First-principles data

* Ti4RuCo4Ni (space group P4/mmm), -1.5% biaxial strain in the (001) plane: PET-OMat-S (machine-learned potential) volume 12.7 Å³/atom
* CTe2 (space group P42/mnm), at 1.5 GPa: optB88-vdW volume 32.4 Å³/atom